hexagonal SrPtGa (space group P63/mmc), mercury replacing gallium (HgGa), substituted fraction x = 1/8 | SevenNet-l3i5 (machine-learned potential) | substitutional energy 0.8 eV